- Ge diffusion along the Σ9 (221)[1-10] STGB in fcc Al: DFT-PBEsol (remark: the same calculation in r2SCAN missed its lab check) E_seg relative to the most stable bulk Al site (negative = bound) -0.23 eV